First-principles data

Y2GeO5 (space group Pnma) by r2SCAN -> first-neighbor distance r(Ge–O) 1.74 Å, first-neighbor distance r(Y–O) 2.27 Å
triarsenic acid (H₅As₃O₁₀) (space group #2) by r²SCAN+rVV10 -> first-neighbor distance r(H–O) 0.98 Å, first-neighbor distance r(As–O) 1.68 Å
V₃O₃(PO₄) (space group #160) by r²SCAN+U -> first-neighbor distance r(P–O) 1.52 Å, first-neighbor distance r(V–O) 1.90 Å
Sr₃AgSbO₆ (space group #167) by r2SCAN -> first-neighbor distance r(Sb–O) 2.01 Å, first-neighbor distance r(Ag–O) 2.48 Å, first-neighbor distance r(Sr–O) 2.55 Å